First-principles data

r2SCAN gives an O atom (bonded to 1 In and 3 Zn; 3.50 Å from the defect) at an O vacancy (charge 0; the missing O was bonded to 1 In, 1 Ga and 2 Zn; nearest metals Ga at 1.7 Å, Zn at 1.7 Å, In at 2.6 Å, Zn at 2.8 Å and Ga at 3.7 Å) in InGaZnO4 quenched into the amorphous state at 3 K ps⁻¹ (remark: not checked against measurements; a learned potential made the glass; with the core hole its sign may differ) an initial-state O 1s binding energy relative to the average for oxygen in the defect-free film of 0.08 eV and an O 1s binding energy shift without final-state effects, relative to the same atom in the absence of the defect of -0.14 eV.